compound	system	theory	remark	result
a-SiO<sub>2</sub> surface at a coverage of 4.1 OH/nm²	band of the O-H stretch of hydrogen-bonded OH bonded to Si (the 3rd highest in wavenumber of 3 such; one mode per cell) at the reacting site after the step O-H* + SiMe3(OMe) → O-SiMe2(OMe)* + CH4, cell area 1.5 nm²	DFT (PBEsol)	one small patch, and a learned potential made the glass; the product may have lower forms	average length of the stretching bonds 1.017 angstrom
dimerized Si(100) slab (2×1 reconstruction, one terminal H per dimer atom)	band of the Hf-N stretch of N bonded to two C and Hf (mixed with the rock of CH3 bonded to C; skeletal bend at N bonded to two C and Hf; one mode per cell) at the reacting site after the step Si-H* + Hf(NEt2)4 → Si-Hf(NEt2)3* + HNEt2, cell area 1.2 nm²	r²SCAN+rVV10	the product may have lower forms	average length of the stretching bonds 2.010 angstrom; longitudinal interatomic force constant (Cartesian IFC) of the bond 19.4 eV/Å²; proportion of the band due to the named motion 27 %